Simulation summary

| crystal | space group | functional | result | measured |
|---|---|---|---|---|
| CdPbF₆ | R3̄ | r2SCAN+rVV10 | density 6.07 g/cm³; energy above competing phases -2 meV/atom; cohesive energy 3.49 eV/atom | - |
| KInAt4 | I-42m | r²SCAN | density 5.23 g/cm³; energy above competing phases -27 meV/atom | - |
| LiBF₄ | P4̄3m | GGA-PBE | density 2.48 g/cm³; energy above competing phases 86 meV/atom; cohesive energy 4.97 eV/atom | LiBF4 (orthorhombic): density = 1.967 g/cm³ |
| YPt2Al2 | P4/nmm | r²SCAN | density 9.74 g/cm³; energy above competing phases 2 meV/atom; cohesive energy 5.74 eV/atom; states at Fermi level 0.57 per eV per atom | - |
| Lu₄O₅S | P3̄m1 | GGA-PBE | density 9.43 g/cm³; energy above competing phases 54 meV/atom; cohesive energy 6.80 eV/atom | - |
| RbSbBrF₃ | P1̄ | r²SCAN | density 4.23 g/cm³; energy above competing phases -17 meV/atom; cohesive energy 3.58 eV/atom | density = 4.23 g/cm³ (triclinic, single crystal, measured density) |
| Al₂SiCN₂ | P6₃mc | r²SCAN | density 3.25 g/cm³; energy above competing phases 30 meV/atom; cohesive energy 6.00 eV/atom | - |
| RhLaAs | P6₃/mmc | r²SCAN | density 7.96 g/cm³; energy above competing phases 24 meV/atom; cohesive energy 5.34 eV/atom; states at Fermi level 0.97 per eV per atom | - |